{"formula": "Ca/Ti co-substituted wurtzite AlN with cation-site fractions of 8.33% Ca and 8.33% Ti", "case": "(0001) layer biaxially strained by +2%, one Al₄₀Ca₄Ti₄N₄₈ quasirandom cell, no configurational averaging", "xc": "DFT-PBEsol", "remark": "the same calculation in r2SCAN+rVV10 missed its lab check", "thickness-mode electromechanical coupling coefficient kt² [%]": 17.8}
{"formula": "wurtzite AlN", "case": "As on the Al site (AsAl), 1 × 10²⁰ neutral defects per cubic centimeter", "xc": "HSE06 (partly with r2SCAN force constants) + T-matrix and Boltzmann transport", "remark": "the same calculation in r2SCAN missed its lab check", "average rate of phonon scattering by defects at 2 THz from bond-stiffness changes alone [ns⁻¹]": 2.1, "average rate of phonon scattering by defects at 3 THz from bond-stiffness changes alone [ns⁻¹]": 19, "average rate of phonon scattering by defects at 4 THz from bond-stiffness changes alone [ns⁻¹]": 140, "average rate of phonon scattering by defects at 6 THz from bond-stiffness changes alone [ns⁻¹]": 120, "average rate of phonon scattering by defects at 8 THz from bond-stiffness changes alone [ns⁻¹]": 98, "average rate of phonon scattering by defects at 12 THz from bond-stiffness changes alone [ns⁻¹]": 88}
{"formula": "dissociation of GaI₂ into GaI and I in the gas phase", "xc": "CCSD(T)//ωB97X-D3(BJ)", "remark": "not checked against measurements", "bond dissociation energy (BDE) at 0 K [eV]": 0.96}
{"formula": "N₂* on Ru(0001) at an EtCp precoverage of 1.9 nm⁻²", "case": "surface cell area 1.59 nm²", "xc": "r2SCAN+rVV10//rev-vdW-DF2", "remark": "the same calculation in rev-vdW-DF2 missed its lab check on clean surfaces; the clean surface's cell may differ in width", "coverage-induced change in adsorption energy from the clean surface (positive if weaker) [eV]": -0.10}
{"formula": "CoAl", "sg": "#221", "case": "oxygen trapped by the aluminum vacancy, 1 Co and 4 Al around O, a single Co shifted from its regular site to one normally occupied by Al, counting the energy to form the vacancy, O uptake from H₂O giving off H₂, removed Al placed in a pure Al reservoir", "xc": "DFT-r2SCAN", "remark": "not checked against measurements; run without spin, though r2SCAN would give the crystal moments; run without spin, though it lies lower with spin", "heat of solution without zero-point correction [eV]": 3.96, "ZPE-corrected solution energy [eV]": 3.74}
{"formula": "H₃PO₄-assisted water attack on BF₂–OSi(OH)₃ with B–O bond rupture in the aqueous phase (molecular model of borosilicate glass)", "case": "with 3 extra explicit water molecules and 1 M etchant, via an associative route", "xc": "ωB97M-V/C-PCM//B3LYP-D4", "remark": "this method missed its lab check; in ωB97M-V/SMD it lies below a neighboring minimum, so is no barrier from that side", "ΔG(separated reactants → TS2) at 25 °C with 2 H transfers in TS2 [kJ mol⁻¹]": -15.0}
{"formula": "gas-phase reaction Ru(chd)(CO)2 + Si(NH2)4 → RuH(NHSi(NH2)3)(chd)(CO)2", "case": "second reactant: a molecular model of an amino group; surface modeled: silicon nitride; chd: 1,3-cyclohexadiene", "xc": "PBE0-D3(BJ)//ωB97X-D3(BJ)", "remark": "not checked against measurements", "ΔH‡(298 K) relative to separated reactants on the singlet surface [kJ mol⁻¹]": 82.2}
{"formula": "the aqueous cleavage of the Si-O bond of SiF3-OSiH3 (a cluster model of SiO2) by H2PO4⁻", "case": "3 further explicit waters, etchant at 1 mol/L, associative path", "xc": "ωB97M-V/SMD//B3LYP-D4", "remark": "this method missed its lab check", "electronic energy ΔE of the prereaction complex referenced to the free reactants [kJ mol⁻¹]": -32.8, "electronic energy of intermediate 1 (adduct) referenced to the infinitely separated reactants [kJ mol⁻¹]": -80.5, "Eel(TS2, Si–O forming) − Eel(separated reactants) [kJ mol⁻¹]": -58.5, "electronic energy ΔE of intermediate 2 (adduct) referenced to the free reactants [kJ mol⁻¹]": -90.0, "E_rel of TS3 (2 H transfers, electronic energy, zero at isolated reactants) [kJ mol⁻¹]": -55.3, "ΔE(IM3, adduct) relative to separated reactants [kJ mol⁻¹]": -59.8}